DFT results

Ag2Pd3Sn (space group C2/m) by PET-OMAD-S (machine-learned potential) → V/N 16.0 Å^3/atom
Cu8GaAl2 (space group P-1) by DFT (PBEsol) (remark: doubtful: it relaxed to a cell whose proportions differ from the given one's by over 8%) → formation energy per atom -0.16 eV/atom
Ti2Mo3Si4 (space group P2_1/c) by DFT (LDA) → density of electronic states g(E) within roughly 0.4 eV on either side of the Fermi level 0.724 states/eV per atom
ordered In0.5Ga0.5P (space group Cm), (010) facet, 10.0 Å thick film by DFT (LDA) (remark: doubtful: it includes the strain energy of another functional's geometry) → E_surf 0.85 J m⁻²
Hf4Zr3N7 (space group C2/m), V_Hf⁰ center (site 2 of 2), vs. pure elements, 42 atoms/cell by N12 (remark: doubtful: it includes the strain energy of another functional's geometry) → energy of formation 3.48 eV
MgCd2ZnO4 (space group Cm) by DFT (PBEsol) → formation energy per atom -1.51 eV/atom
SnHf2MoS8 (space group C2/m), Sn_Hf⁰ center, vs. pure elements, 24 atoms/cell by LAK (remark: doubtful: it includes the strain energy of another functional's geometry) → energy of formation 4.09 eV
ordered In0.625Al0.375P0.375As0.625 (space group Pm), As_P⁰ center (next to 4 In), vs. pure elements, 32 atoms/cell by r2SCAN+D3(BJ)-ATM → energy of formation 0.10 eV